First-principles data

At the PBEsol level, tetragonal ordered CuIn0.5Al0.5Se2 (No. 82) (+1.5% biaxial (001) strain at constant perpendicular cell length) shows an elastic strain energy of 4.462 meV/atom and a mean biaxial stress (tension positive) of 2.037 GPa.

At the PET-MAD-S 1.6+D3(BJ) (machine-learned potential) level, cubic rubidium hexafluorotantalate(V) (No. 225) (ε_[111] = +2%, uniaxial) shows an elastic strain energy of 0.402 meV/atom and an applied uniaxial stress (σ > 0 for tension) of 0.245 GPa.

At the rSCAN level, B3 aluminium phosphide (uniaxially strained by +2% along [110], zero transverse strain) shows an elastic strain energy of 4.064 meV/atom and an applied uniaxial stress (σ > 0 for tension) of 3.259 GPa.

According to rev-vdW-DF2, rhombohedral ordered GeSe0.5Te0.5 (No. 160) ((0001) in-plane biaxial strain of +1%) has an elastic strain energy of 1.314 meV/atom and a mean biaxial stress (tension positive) of 0.820 GPa.

According to PET-MAD-S 1.6 (machine-learned potential), tetragonal Al4NPAs2 (No. 111) ((001) in-plane biaxial strain of +2%) has an elastic strain energy of 6.638 meV/atom and a mean biaxial stress (tension positive) of 2.806 GPa.

At the LDA level, monoclinic K2NaInI4 (No. 10) (ε_[010] = +0.75%, uniaxial) shows an elastic strain energy of 0.088 meV/atom and an applied uniaxial stress (σ > 0 for tension) of 0.101 GPa.

According to PET-OMAD-S (machine-learned potential), 2H-carborundum ((11-20) in-plane biaxial strain of +0.75%) has an elastic strain energy of 1.894 meV/atom and a mean biaxial stress (tension positive) of 3.883 GPa.

At the Tersoff (force field) level, 4H-Ge (P63/mmc) (-1.6% uniaxial strain along [11-20]) shows an elastic strain energy of 2.603 meV/atom and an applied uniaxial stress (σ > 0 for tension) of -2.292 GPa.

At the PBEsol level, MgZnS2 (P-4m2) (+2% biaxial strain in the (001) plane, other dimensions held) shows an elastic strain energy of 6.238 meV/atom and a mean biaxial stress (tension positive) of 2.652 GPa.

According to PET-OMAD-S (machine-learned potential), trigonal AlB5N6 (No. 156) ((0001) in-plane biaxial strain of +1.5%) has an elastic strain energy of 7.569 meV/atom and a mean biaxial stress (tension positive) of 11.84 GPa.

According to MACE-MPA-0 (machine-learned potential), Cd4Zn2Se2Te3S (P1) (+1% biaxial strain in the (100) plane) has an elastic strain energy of 1.488 meV/atom and a mean biaxial stress (tension positive) of 0.781 GPa.

At the mBEEF level, zinc blende gallium(III) antimonide (No. 216) ((001) in-plane biaxial strain of -1%) shows an elastic strain energy of 0.746 meV/atom and a mean biaxial stress (tension positive) of -0.617 GPa.

At the PBEsol level, orthorhombic Li3Cl2At (No. 44) ((001) in-plane biaxial strain of +1.2%) shows an elastic strain energy of 0.194 meV/atom and a mean biaxial stress (tension positive) of 0.104 GPa.

According to r²SCAN+SOC, monoclinic AgCuGa2Te3S (No. 8) ((001) in-plane biaxial strain of +1.5%) has an elastic strain energy of 2.278 meV/atom and a mean biaxial stress (tension positive) of 0.905 GPa.

At the PET-MAD-S 1.6 (machine-learned potential) level, Mg3Pb4S7 (R-3m) (+0.75% uniaxial strain along [0001]) shows an elastic strain energy of 0.343 meV/atom and an applied uniaxial stress (σ > 0 for tension) of 0.659 GPa.

At the r2SCAN level, cubic ordered Sc0.75Al0.25N (No. 221) (uniaxially strained by -2.25% along [001], zero transverse strain) shows an elastic strain energy of 8.121 meV/atom and an applied uniaxial stress (σ > 0 for tension) of -10.68 GPa.

According to CHGNet 0.3.0 (machine-learned potential), tetragonal yttrium nickel borocarbide (No. 139) ((100) in-plane biaxial strain of +1.2%) has an elastic strain energy of 1.086 meV/atom and a mean biaxial stress (tension positive) of 1.466 GPa.

At the GFN1-xTB (tight binding) level, monoclinic ordered PbS0.25Te0.75 (No. 12) (ε_[010] = +0.75%, uniaxial) shows an elastic strain energy of 0.278 meV/atom and an applied uniaxial stress (σ > 0 for tension) of 0.431 GPa.

At the r2SCAN level, tetragonal ordered BeS0.5Se0.5 (No. 115) (+2% biaxial (100) strain at constant perpendicular cell length) shows an elastic strain energy of 8.186 meV/atom and a mean biaxial stress (tension positive) of 4.099 GPa.

At the MACE-MPA-0 (machine-learned potential) level, ZnSiN2 (P3m1) (+0.75% uniaxial strain along [11-20]) shows an elastic strain energy of 0.455 meV/atom and an applied uniaxial stress (σ > 0 for tension) of 1.776 GPa.

According to r2SCAN, Mg2Zn3O5 (I-4m2) (-2% biaxial strain in the (001) plane) has an elastic strain energy of 3.749 meV/atom and a mean biaxial stress (tension positive) of -2.499 GPa.

According to HSE06, L21 NbRu2Al (ε_[111] = +0.5%, uniaxial) has an elastic strain energy of 0.417 meV/atom and an applied uniaxial stress (σ > 0 for tension) of 1.847 GPa.

At the AM05 level, stannite Cu2CdGeTe4 (ε_[001] = +0.8%, uniaxial) shows an elastic strain energy of 0.181 meV/atom and an applied uniaxial stress (σ > 0 for tension) of 0.308 GPa.

At the PET-OMAD-S (machine-learned potential) level, Hf2V3Pt (R-3m) (+1.5% uniaxial strain along [0001]) shows an elastic strain energy of 2.226 meV/atom and an applied uniaxial stress (σ > 0 for tension) of 3.072 GPa.

According to PBEsol, monoclinic ordered Hf0.75Ti0.25O2 (No. 12) ((001) in-plane biaxial strain of -2.4%) has an elastic strain energy of 13.23 meV/atom and a mean biaxial stress (tension positive) of -7.399 GPa.

At the PET-MAD-S 1.6+D3(BJ) (machine-learned potential) level, fluorite-type SrCl2 (Fm-3m) (-1.5% biaxial strain in the (001) plane) shows an elastic strain energy of 3.558 meV/atom and a mean biaxial stress (tension positive) of -1.383 GPa.

According to LDA, Na2Bi2O2SSe (P4mm) (+0.75% uniaxial strain along [001]) has an elastic strain energy of 0.233 meV/atom and an applied uniaxial stress (σ > 0 for tension) of 0.534 GPa.

According to PET-OMAD-S (machine-learned potential), K2YBiS4 (P2/m) (+0.75% uniaxial strain along [100]) has an elastic strain energy of 0.313 meV/atom and an applied uniaxial stress (σ > 0 for tension) of 0.522 GPa.

At the PBEsol level, RaS2 (C2/c) (+0.8% biaxial strain in the (001) plane) shows an elastic strain energy of 0.528 meV/atom and a mean biaxial stress (tension positive) of 0.351 GPa.

According to LDA, Ca2In2S5 (P-3m1) (+0.8% biaxial strain in the (0001) plane) has an elastic strain energy of 0.895 meV/atom and a mean biaxial stress (tension positive) of 0.735 GPa.

According to r²SCAN+SOC, Cs2GeP2 (Ibam) (-3.6% biaxial strain in the (100) plane) has an elastic strain energy of 16.37 meV/atom and a mean biaxial stress (tension positive) of -2.153 GPa.

At the LDA level, BeSe (P4/nmm) (-1% uniaxial strain along [100]) shows an elastic strain energy of 0.797 meV/atom and an applied uniaxial stress (σ > 0 for tension) of -1.358 GPa.